DFT results

compound	space group	theory	remark	heat of formation [eV/atom]	observed
rock-salt tin selenide	-	rev-vdW-DF2	-	-0.48	SnSe (Pnma): formation enthalpy = -88.7 kJ/mol (298.15 K)
Ga2AlPAs2	I-4m2	PET-OMat-S (machine-learned potential)	-	-0.40	-
cubic intermetallic CaHg$_5$	F$\bar{4}$3m, no. 216	DFT (r2SCAN)	doubtful: it includes the strain energy of another functional's geometry	-0.17	-
monoclinic Tl$_3$CoMnO$_8$ (thallium cobalt manganese oxide)	P2$_1$/m, no. 11	PBE+U	-	-1.02	-
RbCa2Nb3O10	P4/mmm	DFT (PBE)	-	-2.76	-
orthorhombic Ge$_5$NdSiV$_6$	Cmcm, no. 63	DFT (PBE)	-	-0.41	-
cubic intermetallic Ni$_2$CuSn	Fm$\bar{3}$m, no. 225	DFT (r2SCAN)	doubtful: it includes the strain energy of another functional's geometry	-0.11	-
orthorhombic PdNiSi (palladium nickel silicide)	Amm2, no. 38	DFT (PBEsol)	-	-0.63	-